PBEsol on HSE06 geometries predicts that Al-site Y next to Al-site Si in w-AlN (charge 0, spin 1/2, about C1 symmetry, nucleus: Y with 5 N at 2.15 to 2.92 Å, part of the defect, 2.96 Å from the atom with the most spin) (remark: the isotropic part lacks core polarization) has an isotropic ⁸⁹Y hyperfine coupling a of -26.1 MHz and an axial ⁸⁹Y hyperfine coupling b (A∥ = a + 2b) of -8.40 MHz.

r²SCAN predicts that an O atom (bonded to 1 Ga and 3 Zn at 1.85 to 2.21 Å) in amorphous multicomponent oxide with In, Ga and Zn cations in a mole ratio of 1:2:1 (defect-free quenched configuration #8) (remark: such values missed their lab check; a learned potential made the glass) has a quadrupole coupling C_Q of ¹⁷O of -2.88 MHz and a field-gradient asymmetry η of 0.46.

RPBE on rescaled r2SCAN geometries predicts that cleavage through a sheet of F on Si sites in the (001) plane of MoSi2 (I4/mmm) (C11b structure, 2.44 F per nm² or 1 per 4 primitive cells of the plane, neutral cell, cut between atomic planes 1.33 Å apart, with Si outermost on both sides) (remark: not checked against measurements) has a change in the relaxed work of separation per F atom (its segregation energy from the crystal to the new surface, negative if it embrittles) of -3.09 eV, a relative change in the relaxed work of separation (from the pure crystal's) of -27.3 % and a relaxed work of separation (both faces together) of 3.16 J/m².

HISS gives Sb on Y's site in cubic Y2O3 (Ia-3) (on the Y site with 6 O neighbours at a mean 2.28 Å, net spin 0 μB at charge 0 and 1 μB at charge -1, in a metastable form at charge 0) (remark: one charge is never the lowest (negative U); the host also self-traps holes; such values missed their lab check) a vertical emission energy if radiative (hole capture at charge -1) of 3.13 eV.

HSE06 on r2SCAN geometries predicts that an O atom (bonded to 3 In; 3.42 Å from the defect) at an O vacancy holding one H (charge -1; as H on metal; the missing O was bonded to 2 In and 1 Ga; nearest metals Ga at 1.9 Å, In at 2.2 Å, In at 2.3 Å, In at 3.0 Å and In at 3.6 Å) in amorphous In-Ga oxide (In:Ga = 2:1) (remark: such values missed their lab check; a learned potential made the glass; it may ionize in a larger cell; metals trap two of the electrons, and in HSE06 such forms are almost never as stable as charge +1; includes a lasting rearrangement of the glass) has a quadrupole coupling C_Q of ¹⁷O of 5.92 MHz.

PBEsol ΔSCF on HSE06 geometries gives an O atom (bonded to 3 Al at 1.73 to 2.00 Å; 2.4 Å from the defect's centre; 2.1 Å into the amorphous Al2O3 from the interface) at Zn on Al's site (charge -1; 0.2 Å into the amorphous InGaZn4O7 from the interface) in a stack of non-crystalline Al2O3 layer over a non-crystalline InGaZn4O7 underlayer (remark: atoms' shifts narrowly missed their lab check; one small model of the interface) a core-level O 1s binding-energy shift (relative to the mean line inside the amorphous Al2O3 without the defect) of -1.09 eV, an initial-state part of the O 1s shift (relative to the mean line inside the amorphous Al2O3 without the defect) of -0.87 eV and a final-state (screening) part of the O 1s shift (relative to the mean line inside the amorphous Al2O3 without the defect) of -0.22 eV.

HSE gives an O vacancy with 2 of its neighboring O swapped for 2 N, near the a-Al2O3/a-InGaZnO4 interface (0.2 Å from interface 1 on the amorphous InGaZnO4 side) (remark: one site in one model; a lower structure may be missing; involves a charge at which two N have bonded as N2 or its anion; includes a wider rearrangement of the stack; an unsure charge correction; not checked against measurements) a passivation reaction energy (negative if exothermic) exchanging atoms with N2 molecules and O2 molecules (Fermi level at mid-gap of amorphous InGaZnO4) of 4.49 eV.

r2SCAN with a full core hole predicts that an O atom (neighbours Zn at 1.93 Å (which has 5 O), In at 2.12 Å (5 O), In at 2.14 Å (6 O), In at 2.36 Å (6 O)) in amorphous multicomponent oxide with In, Ga and Zn cations in a mole ratio of 3:1:2 (pristine structure from quench run 7, 1 eV line broadening, absolute energy scale set by the measured peak of ZnO) (remark: such values missed their lab check; a learned potential made the glass) has an onset of the O K-edge absorption (where the cross-section reaches 0.25 Mb) of 531.70 eV, a centroid of the O K-edge absorption (over 528 to 548 eV) of 538.59 eV, a peak energy of the O K-edge absorption (1st of 3 peaks) of 533.0 eV, a peak energy of the O K-edge absorption (2nd of 3 peaks) of 535.0 eV and a peak energy of the O K-edge absorption (3rd of 3 peaks) of 539.4 eV.

r²SCAN predicts that a N interstitial defect next to Sb on a lattice site in diamond cubic Si (ground-state configuration in each charge state) has a lowest principal value of the elastic dipole (positive if it expands the crystal) (charge +2, Fermi level at the valence band top) of 0.2 eV, a middle principal value of the elastic dipole (positive if it expands the crystal) (charge +2, Fermi level at the valence band top) of 13.3 eV and a highest principal value of the elastic dipole (positive if it expands the crystal) (charge +2, Fermi level at the valence band top) of 21.1 eV.

binary-encounter-Bethe (BEB) theory on G0W0 levels//ωB97X-D3(BJ) predicts that gaseous SiF2(NH2)2 (name: diaminodifluorosilane) (remark: not checked against measurements) has a total electron-impact ionization cross section at 100 eV of 9.91 Å², a total electron-impact ionization cross section at 200 eV of 8.48 Å², a total electron-impact ionization cross section at 500 eV of 5.29 Å² and a total electron-impact ionization cross section at 1000 eV of 3.29 Å².

r²SCAN predicts that ordinary-density a-SiO2 from a bond-switching model, with one extra Ag atom (defect charge +1, ensemble average over cells) (remark: the glass is a bond-switching model) has a Bader charge of Ag (at the start of migration) of 0.77 e, a net spin moment (at the start of migration) of 0.0 μB, a distance from Ag to its nearest atom (at the start of migration) of 2.40 Å and a strain energy of the glass (at the start of migration) of 0.34 eV.

all-electron r2SCAN ΔSCF on r2SCAN+rVV10 geometries gives an F atom (bonded to S; one of 6 alike) of gaseous sulfur hexafluoride (SF6) (isolated molecule) a core-level F 1s binding-energy shift (relative to F bonded to H in gaseous HF) of 0.56 eV.

harmonic transition-state theory on r2SCAN+rVV10//rev-vdW-DF2 gives the elementary step CH3CH2I* → CH3CHI* + H* on I-covered Mo(110) with 5.3 preadsorbed I atoms per nm² (surface cell area 1.12 nm²) (remark: the same calculation in rev-vdW-DF2 missed its lab check on clean surfaces' barriers; the layer rearranges into a higher form than its reference, and a lower one may exist; the barrier may be too high, as the path starts above the reactants' lowest state) a log10 of the backward rate constant in s⁻¹ (300 °C, per site at unit coverages) of 6.7.

binary-encounter-Bethe (BEB) theory on G0W0 levels//ωB97X-D3(BJ) predicts that gaseous In(NCO) (name: (isocyanato)indium) (remark: not checked against measurements) has a total electron-impact ionization cross section at 70 eV of 9.16 Å², a total electron-impact ionization cross section at 100 eV of 9.20 Å², a total electron-impact ionization cross section at 200 eV of 7.78 Å², a total electron-impact ionization cross section at 500 eV of 4.87 Å² and a total electron-impact ionization cross section at 1000 eV of 3.05 Å².

HSE predicts that Si-site Zr next to O-site S in alpha-quartz SiO2 (#154) (charge +1, spin 1/2, about C1 symmetry, nucleus: O with 1 Si at 1.61 Å and 1 Zr at 1.90 Å, 2.91 Å from the atom with the most spin) has a net p spin on the atom (in its PAW sphere) of 0.013 electrons.

r2SCAN-D4/SMD//B3LYP-D4 with 12 explicit outer waters predicts that the reaction [Sc(HSO4)(H2O)6]²⁺ ⇌ [Sc(SO4)(H2O)5]⁺ + H2O + H⁺ in aqueous solution (ligand, in any protonation state: sulfate) (remark: the same calculation in ωB97M-V/SMD missed its lab check; the method's mean absolute error on like measurements is 2.6 log units) has a pKa at 25 °C of -4.9.

r²SCAN gives Ti migration by the interstitial mechanism in Ta4N3 (I4/mmm) (vacancy-ordered rock-salt structure) a Bader charge of Ti (in the lowest state) of 0.83 e, a magnetic moment of Ti (in the lowest state) of 0 μB, a relaxation volume (in the lowest state) of 16.5 Å³, a shortest Ti-N distance (in the lowest state) of 2.19 Å and a shortest Ti-Ta distance (in the lowest state) of 2.31 Å.

HSE06 on r2SCAN geometries gives an In atom (bonded to 6 O at 2.08 to 2.32 Å) in a-InZnO (In:Zn = 2:1) (defect-free quenched configuration #5) (remark: such values missed their lab check, which had only other elements; a learned potential made the glass) a quadrupole coupling C_Q of ¹¹⁵In of -208 MHz.

harmonic transition-state theory on r2SCAN+rVV10//rev-vdW-DF2 gives the reaction Sc(N(CH3)2)3* → Sc(CH3NCH2)(N(CH3)2)2* + H* on Al/Sc-terminated Al3Sc(111) precovered with 6.9 CH3 per nm² (2.03 nm² cell) (remark: the same calculation in rev-vdW-DF2 missed its lab check on clean surfaces' barriers; may be too fast, as any rise to the separated fragments isn't counted) a log10 of the forward rate constant in s⁻¹ (200 °C) of -0.3, a log10 of the forward rate constant in s⁻¹ (300 °C) of 2.0, a log10 of the forward rate constant in s⁻¹ (400 °C) of 3.7 and a log10 of the reaction probability per collision from the gas (300 °C, if the layer doesn't block it) of -4.7.

LAK with a full core hole on r2SCAN geometries gives an O atom (neighbours Ga at 1.86 Å (which has 4 O), In at 2.14 Å (6 O), In at 2.32 Å (6 O), In at 2.39 Å (6 O)) in a-InGaO (In:Ga = 3:1) (pristine structure from quench run 7, 1 eV line broadening, absolute energy scale set by the measured peak of ZnO) (remark: not checked against measurements; a learned potential made the glass) a peak cross-section of the O K-edge absorption (1st of 2 peaks) of 1.31 Mb and a peak cross-section of the O K-edge absorption (2nd of 2 peaks) of 0.84 Mb.

rev-vdW-DF2 gives the reaction SiH3N(CH3)2* → N(CH3)2* + SiH3* on Si-terminated Mo3Si(110) precovered with 3.7 PF3 per nm² (1.35 nm² cell) a N-Si distance in the transition state (breaking bond) of 3.12 Å, a magnitude of the transition state's imaginary frequency (rigid slab) of 130 cm-1, a net Bader charge on the adsorbate in the transition state of -0.65 e and a zero-point correction to the forward barrier of -0.07 eV.

HSE gives Hf-site Mn in ordered Hf0.5Zr0.5O2 (#7) (polar orthorhombic phase, Hf and Zr in alternate (001) planes, charge 0, spin 3/2, about C1 symmetry, nucleus: Hf with 7 O at 2.02 to 2.37 Å, 3.43 Å from the atom with the most spin) a net spin on the atom (in its Voronoi cell) of 0.002 electrons and a net d spin on the atom (in its PAW sphere) of 0.001 electrons.

PW6B95-D3(BJ)//ωB97X-D3(BJ) gives the product complex of the gas-phase abstraction Ga(C2H5)3 + NH2 → Ga(C2H4)(C2H5)2 + NH3 (doublet) (remark: not checked against measurements) an enthalpy at 298 K relative to the separated reactants of -125.5 kJ/mol.

r²SCAN predicts that Br trapped at a vacancy of Al in TiAl3 (I4/mmm) (the lowest of the inequivalent Al sites, Br next to 4 Ti and 8 Al) (remark: rough, from a coarse k-mesh) has a relaxation volume of 4.6 Å³.

HSE gives a vacancy of S next to interstitial H in 2H-MoS2 (P63/mmc) (2H polytype, at the measured lattice, charge +1, C3v symmetry, local vibrational mode: the 2nd highest of 2, 2-fold degenerate) a harmonic wavenumber of 794 cm-1.

r2SCAN on r2SCAN+rVV10 geometries predicts that a surface O atom (bonded to 3 Al, and to Ta of the adsorbate; 0.2 Å above the adsorbate-free surface's top heavy atom) beside intact adsorbed Ta(NtBu)(NEt2)3 on bare α-Al2O3 (0001) substrate (surface coverage 0.73 nm⁻²) (remark: partly dissociated, with a bond stretched by over 18%) has a Bader charge of O (ground state) of -1.57 e and a Bader charge of O (with the core hole, counting its charge) of -0.93 e.

PBEsol + defect scattering theory gives a F interstitial defect in CoSi2 (#225) (with one Co atom displaced off-site) (remark: not checked against measurements; less reliable, as a host atom has left its site) a residual resistivity in the dilute limit of 27.9 μΩ cm per at.%.

LAK on r2SCAN geometries predicts that a Ga atom (with a share of the trapped electrons; neighbours O at 1.83, 1.91 and 1.91 Å; nearest metal Ga at 2.52 Å; 1.5 Å from the defect) at an O vacancy with one H 2.8 Å away (charge -1; as H on metal; the missing O was bonded to 3 Ga; the metals nearest to the vacant site are Ga at 1.5 Å, Ga at 1.6 Å, Ga at 2.5 Å, Zn at 3.3 Å and Zn at 3.7 Å) in a-GaZnO (Ga:Zn = 1:2) (remark: such values missed their lab check; a learned potential made the glass; metals trap two of the electrons, and in HSE06 such forms are almost never as stable as charge +1) has a quadrupole coupling C_Q of ⁷¹Ga of -26.7 MHz and a field-gradient asymmetry η of 0.71.

LC-ωPBE-D3(BJ)/SMD//B3LYP-D4 predicts that the aqueous oxidation of the Si-P bond of Si(OH)3-PH2 (a cluster model of phosphorus-doped silicon) by HO2⁻ (stepwise oxidation mechanism, 3 additional explicit waters, etchant concentration 1 mol/L) (remark: this method missed its lab check) has a Gibbs energy barrier at 25 °C (largest rise from the reactants or any minimum reached first) of 83.2 kJ/mol and a log10 of the Eyring rate per bond in s⁻¹ (25 °C, 1 mol/L of etchant) of -1.8.

HSE06 on r2SCAN geometries gives an O atom (bonded to 2 In and 1 Ga; 3.12 Å from the defect) at an O vacancy (charge +2; the missing O was bonded to 1 In and 2 Ga; nearest metals Ga at 2.1 Å, In at 2.3 Å, Ga at 2.4 Å, Ga at 3.0 Å and In at 3.5 Å) in a-InGaO (In:Ga = 1:1) (remark: such values missed their lab check; a learned potential made the glass) a quadrupole coupling C_Q of ¹⁷O of 5.96 MHz.

HSE predicts that Ga-site Mg near the a-SiO2/a-InGaZnO4 interface (2.7 Å from interface 1 on the amorphous InGaZnO4 side) (remark: one site in one model; involves a charge at which the stack's own anions bond to each other; this method missed its lab check) has a transition level above valence band of amorphous InGaZnO4 (+1/-1) of 1.19 eV.

LAK on r2SCAN geometries predicts that Ge (Fd-3m) with Zn on 1.56% of the Ge sites (6.8×10²⁰ cm⁻³) (periodic array of neutral dopants, at the undoped r2SCAN lattice, no spin-orbit coupling, conduction band edge taken at L) (remark: not checked against measurements; the Fermi level is uncertain) has a Fermi level below the valence band edge of 0.438 eV and a Fermi level below the conduction band edge of 1.056 eV.